At the HSE06 level, Al$_2$SbAs (R3m) shows a computed VBM–CBM gap of 1.2 eV. According to PBEsol, the (001) surface of Ti$_2$GaAl$_4$Ge (C2/m) has an electron work function of 4.4 eV.